La2YLu3O9 [P3m1], neutral vacancy on the Y sublattice (V_Y), 60-site supercell
functional: HSE03
theoretical width of the largest electronic gap close to EF: 4.258 eV
theoretical E_gap (HOMO-LUMO): 0.000 eV
M_tot per cell: 3 Bohr magnetons
maximum atom-resolved spin moment: 0.581 Bohr magnetons

(0 0 1) AgS2 surface [Pa-3], d_slab = 6.1 Å
functional: PBEsol
surface energy: 0.3 J/m²

half-Heusler TiPtGe [F-43m], Y substituting for Ti, 1 in 8
functional: PBEsol
remark: doubtful
M_tot per cell: 0.341 Bohr magnetons
maximum atom-resolved spin moment: 0.032 Bohr magnetons

NbNi2Zn3 [P4/mmm], Al at the Ni position (Al_Ni), 1 in every 8 substituted
functional: HSE06
substitution energy: 0.3 eV

Sc4Ru3Ga [R-3m], neutral vacancy on the Ru sublattice (V_Ru) (8-fold site), 32-site supercell
functional: LAK
near-Fermi-level density of states (DOS, window half-width ≈ 0.4 eV): 0.502 states/eV per atom

NbPd9Ag2 [P4/mmm], neutral Pd antisite on the Ag site (Pd_Ag), supercell size: 24 atoms, reference: pure elements
functional: r²SCAN
defect formation enthalpy ΔHf: 0.0 eV

RuInI6 [C2], nanosheet, 1 layer thick
functional: BEEF-vdW
magnetic moment: 0.1 μB per atom

WMoS2Se2 [P3m1], Sb at the Se position (Sb_Se) (next to 3 Mo), 1 in every 8 substituted
functional: LDA
remark: doubtful
M_tot per cell: 0.003 Bohr magnetons
maximum atom-resolved spin moment: 0.002 Bohr magnetons